monoclinic W2Sc2C3 (C2/m) / DFT (r2SCAN) / absorption of a small sphere in water (400 to 700 nm) 14 μm²/μm³ / absorption of a small sphere in water (700 to 1350 nm) 6.1 μm²/μm³